| Formula | Space group | System | observed | Theory | Remark | Result |
|---|---|---|---|---|---|---|
| WSSe | - | sheet, -2.4% biaxial strain in its plane | - | PET-OMAD-S (machine-learned potential) | - | total energy per atom referenced to zero strain 18.87 meV/atom; average in-plane stress σ_2D (+ tensile, − compressive) -4.483 N/m |
| trigonal ZnMg5O6 | P31m | +2% biaxial strain in the (10-10) plane | - | PBEsol | - | volume 12.1 A^3/atom |
| orthorhombic Zr2PbBaO6 | Pmm2 | at 2.5 GPa | - | PBEsol | - | effective mass of electrons 0.65 mₑ |
| tetragonal Ni5PtCoFe | P4/mmm | -2.4% uniaxial strain along [110] | - | EAM (force field) | - | volume 11.2 A^3/atom |
| TiAs | Fm-3m | - | - | r2SCAN | - | volume 17.3 A^3/atom |
| tetragonal Ag2Na3 | P4/mmm | at 2 GPa | - | PBEsol | - | volume 21.9 A^3/atom |
| tetragonal GaSc2YN4 | I4/mmm | - | - | revPBE | - | volume 12.3 A^3/atom |
| tetragonal Ta2ScYO8 | I-4 | on the lattice of LaScTa2O8 | - | PBE | - | average nearest-neighbor distance 1.978 Å; mean bond length between the Y site and its 8 nearest neighbours 2.404 Å |
| CoZnTe2 | R3m | +1.5% uniaxial strain along [1-100] | - | MACE-MPA-0 (machine-learned potential) | - | volume 26.7 A^3/atom |
| monoclinic bismuth titanate (Bi4Ti3O12) | C2/m | +1.6% biaxial strain in the (001) plane | - | PET-OMat-S (machine-learned potential) | - | total energy per atom referenced to zero strain 3.352 meV/atom; mean in-plane stress (negative in compression) 2.399 GPa |
| CGeSi4 | Imm2 | +1.5% uniaxial strain along [100] | - | WC | - | density of states within about 0.2 eV of the Fermi energy 0.078 states/eV per atom |
| trigonal SnAg | P3m1 | - | - | PBEsol | doubtful | density of states within about 0.2 eV of the Fermi energy 0.443 states/eV per atom; average band velocity magnitude at E_F 8.429 10⁵ m/s |
| trigonal CrMo3S4Se4 | P3m1 | -1.6% uniaxial strain along [11-20] | - | rVV10 | - | volume 19.3 A^3/atom |
| monoclinic Ti2ZrHfO8 | P2 | - | - | LDA | - | directionally averaged hole effective mass (harmonic mean) 1.682 mₑ |
| Ga7P4As3 | R3 | +0.5% biaxial strain in the (0001) plane | - | PBEsol | - | volume 21.3 A^3/atom |
| InTl2GaSe4 | P2/m | +1% biaxial strain in the (001) plane | - | PBEsol | - | length of lattice vector a 6.881 Å; lattice parameter b 3.951 Å; unit cell dimension c 7.432 Å; mass density 7.474 g/cc; average nearest-neighbor distance 2.804 Å; distance from indium to the closest atom in its first coordination shell 2.759 Å |
| LiAuF6 | R-3 | - | - | r2SCAN | - | volume 12.1 A^3/atom |
| L12-ordered PtFe3 | - | +1% biaxial strain in the (001) plane | unstrained PtFe3 (ordered fcc, Pm-3m): ordered moment 2.7 μB (for Fe) | PBEsol | - | density of states within about 0.2 eV of the Fermi energy 1.080 states/eV per atom; average band velocity magnitude at E_F 2.902 10⁵ m/s; electron spin polarization in an energy window around E_F -60.65 %; largest local magnetic moment (spin contribution) 2.672 Bohr magnetons |
| Ruddlesden-Popper MnSr2O4 | - | - | - | r2SCAN | - | ΔE_f -2.81 eV/atom |
| orthorhombic Mo3WSe4Te4 | Imm2 | +2.25% biaxial strain in the (010) plane | - | rVV10 | - | directionally averaged hole effective mass (harmonic mean) 1.127 mₑ; mean in-plane stress (negative in compression) 3.327 GPa |
| β-GaS | P63/mmc | -1.5% biaxial strain in the (0001) plane | unstrained GaS (β, P63/mmc): highest zone-centre phonon 359.9 cm⁻¹ (298 K, A1g mode, Raman) | PET-MAD-S 1.6+D3(BJ) (machine-learned potential) | without LO-TO splitting | maximum zone-center phonon frequency (no LO-TO splitting) 375 1/cm |
| orthorhombic Ga4CoY | Cmcm | - | - | PBE | - | length of lattice vector a 4.120 Å; lattice parameter b 15.50 Å; unit cell dimension c 6.463 Å |
| WMo3 | P2/m | +3% uniaxial strain along [100] | - | PET-OMat-S (machine-learned potential) | - | volume 16.1 A^3/atom |
| orthorhombic Mo6WNb | Pmmm | +3.6% uniaxial strain along [100], other dimensions held | - | PBE | - | average nearest-neighbor distance 2.779 Å; distance from tungsten to the closest atom in its first coordination shell 2.789 Å; longest W bond length in the first coordination shell 2.789 Å |
| trigonal Sn6C5Ge | P3m1 | - | - | rVV10 | - | theoretical band gap 0.00 eV |
| rhombohedral Al3Cu3Co | R3m | +1.2% biaxial strain in the (0001) plane | - | PBEsol | - | density of states within about 0.2 eV of the Fermi energy 0.496 states/eV per atom; electron spin polarization in an energy window around E_F -13.81 %; largest local magnetic moment (spin contribution) 0.577 Bohr magnetons; total energy per atom referenced to zero strain 2.751 meV/atom; mean in-plane stress (negative in compression) 2.967 GPa |
| Zr2InS3 | P-3m1 | +1.6% biaxial strain in the (10-10) plane, other dimensions held | - | PET-OMAD-S (machine-learned potential) | - | total energy per atom referenced to zero strain 3.337 meV/atom; mean in-plane stress (negative in compression) 1.508 GPa |
| HfTe2 | P-3m1 | +2% biaxial strain in the (0001) plane | - | rev-vdW-DF2 | - | density of states within about 0.2 eV of the Fermi energy 0.185 states/eV per atom; average band velocity magnitude at E_F 3.507 10⁵ m/s; total energy per atom referenced to zero strain 6.800 meV/atom; mean in-plane stress (negative in compression) 1.755 GPa |
| orthorhombic Pb2MgS2Se | Imm2 | -4.5% biaxial strain in the (001) plane | - | PBEsol | - | length of lattice vector a 3.819 Å; lattice parameter b 5.609 Å; unit cell dimension c 12.74 Å; mass density 7.081 g/cc; average nearest-neighbor distance 2.715 Å; distance from magnesium to the closest atom in its first coordination shell 2.572 Å |
| orthorhombic Pt3Cs2S2Se2 | Fmm2 | +2% biaxial strain in the (001) plane, other dimensions held | - | PBEsol | - | directionally averaged hole effective mass (harmonic mean) 0.991 mₑ; total energy per atom referenced to zero strain 6.180 meV/atom; mean in-plane stress (negative in compression) 1.805 GPa |
| rhombohedral InScN2 | R-3m | +1.2% biaxial strain in the (0001) plane | - | PBEsol | - | frequency of the lowest Γ-point optical mode (negative values denote imaginary frequencies) 128.4 1/cm |
| tetragonal CuAgRbBr4 | P42/mmc | -1% biaxial strain in the (100) plane | - | RPBE | - | total energy per atom referenced to zero strain 0.414 meV/atom; mean in-plane stress (negative in compression) -0.218 GPa |